compound & symmetry & case & theory & average volume per atom [A^3/atom] \\
\hline
BaSrAu2P2 & P-3m1 & - & GGA-PBEsol & 23.6 \\
AuAlS$_{2}$ & P2/c, #13 & - & r2SCAN meta-GGA & 18.8 \\
AlPS$_{3}$Se & P1, #1 & (001) plane strained biaxially by +0.8% & MS-PBEl & 25.5 \\
Ta$_{4}$AlW$_{5}$ & P4/mmm, #123 & - & PET-OMAD-S (machine-learned potential) & 16.3 \\
Cs$_{2}$MoOBr$_{5}$ & I4mm, #107 & - & HSE06 hybrid DFT & 36.2 \\
CuGaSeTe & I2$_{1}$2$_{1}$2$_{1}$, #24 & - & DFT-LDA & 23.4 \\
InSbO$_{3}$ & R3m, #160 & under an applied pressure of 1.5 GPa & GGA-PBEsol & 15.4 \\
zinc-blende GaSb & F-43m & - & SOGGA & 28.2 \\